{"formula": "hexagonal lanthanum oxide", "case": "H_{i}–Si_{La} complex, charge +1, spin 1/2, about C1 symmetry, nucleus: La with 7 O at 2.33 to 2.80 Å and 1 H at 2.79 Å, with the most spin", "xc": "PBEsol on HSE06 geometries", "remark": "hardly checked against measurements for such a metal; this charge is never the stable one; probably depends on the cell's size; the orbital term is left out, and may be large; the isotropic part lacks core polarization", "isotropic HFCC for lanthanum-139 [MHz]": 62.6, "anisotropic ¹³⁹La hyperfine coupling constant b (A∥ = a + 2b) [MHz]": 11.9}